First-principles data

compound	symmetry	case	method	result
ordered In1.5Al0.5O3	No. 148	temperature: 300, mass of: Al, mass: 127.6	Boltzmann equation in r2SCAN, with Al's mass set to 127.6	mean lattice thermal conductivity at 300 K by the Boltzmann equation in r2SCAN, with one element's mass changed 12.01 W/(m K); lattice thermal conductivity in its best direction at 300 K by the Boltzmann equation in r2SCAN, with one element's mass changed 12.61 W/(m K); lattice thermal conductivity in its worst direction at 300 K by the Boltzmann equation in r2SCAN, with one element's mass changed 10.80 W/(m K); ratio of the best direction's lattice thermal conductivity to the worst's at 300 K by the Boltzmann equation in r2SCAN, with one element's mass changed 1.17; mean lattice thermal conductivity with one isotope of each element at 300 K by the Boltzmann equation in r2SCAN, with one element's mass changed 12.01 W/(m K); mean width of the phonons, as a share of their frequency, at 300 K by the Boltzmann equation in r2SCAN, with one element's mass changed 1.86 %
Pr3In2Sn3	No. 63	-	linear response in r2SCAN	electron-phonon coupling λ in r2SCAN 0.27
CaCu5-type YCu5	No. 191	(21-31)-oriented surface	r2SCAN meta-GGA	surface energy 1.59 J/m²
TlNb12As4Te12	No. 8	-	r2SCAN+rVV10	shear modulus 52 GPa; Young's modulus 128 GPa